DFT results

Within mBEEF, Ag4Pt5 [I4/mmm] is found to have a N(E) within ~0.4 eV of E_F of 0.827 states/eV per atom. Zr2Si [I4/mcm] was studied in rVV10, where its N(E) within ~0.4 eV of E_F equals 0.607 states/eV per atom. A neutral native Se interstitial (Se_i) in Ag2AsSe4Sn [P1] (32-atom cell) was studied in r²SCAN (remark: doubtful: the cells may differ in a second way, such as a distortion that only some of them made, so their differences needn't come from the stated change), where its N(E) within ~0.4 eV of E_F equals 0.268 states/eV per atom. Ga substituting for Cu (Ga_Cu) in Cu2MnPt [I4/mmm] (10% Ga) was studied in GGA-PBEsol, where its N(E) within ~0.4 eV of E_F equals 0.406 states/eV per atom, its spin polarisation of the electronic states near the Fermi level equals -16.94 %, its net spin magnetic moment per cell equals 20.12 Bohr magnetons and its largest local magnetic moment (spin contribution) equals 3.662 Bohr magnetons.